Calculated properties

Q: What does r2SCAN give for B12Co2Ta5 (space group Immm)?
A: The volume is 8.8 Å³ per atom.

Task: estimate the r2SCAN result for AlIr2Mn (space group P4/mmm).
Answer: volume 13.6 Å³ per atom

Q: What does r2SCAN0 give for Ba2F6Zn (space group I4/mmm)?
A: The volume is 14.9 Å³ per atom.

Q: What does r2SCAN+rVV10 give for KFe3O6 (space group C2/m)?
A: The volume is 14.0 Å³ per atom.